Formula	System	Method	Result
initially bare TiN(100), with N replaced by 3 F at 5.6 per nm²	recoil ejection of F from the surface, one trajectory with 10.77 eV imparted along the outward normal to F lying 2.81 Å below the uppermost atom and held to the surface by 3 F-Ti bonds, 0.71 nm² surface cell at 0 K	r2SCAN molecular dynamics	rise of the F (at 5.21 fs) 0.54 Å; rise of the F (at 10.69 fs) 1.08 Å; rise of the F (at 15.65 fs) 1.52 Å; rise of the F (at 22.46 fs) 2.05 Å; rise of the F (at 30.44 fs) 2.59 Å; rise of the F (at 37.9 fs) 3.03 Å
initially clean asymmetric-dimer Ge(100)-p(2×2) with F added to a coverage of 1.6 × 10¹⁴ atoms/cm²	recoil ejection of F from the surface, outward normal impulse on an outermost fluorine atom bound to 1 surface germanium atom, recoil energy 5.173 eV, one trajectory in a 1.28 nm² simulation cell at 0 K	r2SCAN molecular dynamics	rise of the F (at 7.8 fs) 0.53 Å; rise of the F (at 17.3 fs) 1.06 Å; rise of the F (at 27.1 fs) 1.50 Å; rise of the F (at 41.23 fs) 2.03 Å; rise of the F (at 57.56 fs) 2.55 Å